Simulation summary

With DFT (r2SCAN), we obtain for Sn_Ga substitutional defect at a 30° Shockley partial with As core in GaAs (gallium monoarsenide) in F-43m, no. 216 (Burgers vector 1/6⟨112⟩, line along ⟨110⟩, glide plane (111), core structure: glide set, with its core atoms paired along the line, one defect per 16.0 Å of line) a Sn nearest-neighbour distance at the dislocation core (q = -1) of 2.56 Å, a Löwdin charge on Sn at the dislocation core in charge state -1 of 0.49 e, a separation between the most favourable binding site and the centre of the dislocation core in charge state -1 of 1.8 Å and an excess Voronoi volume of its most stable site in the clean dislocation core, for charge state -1 of -0.6 %.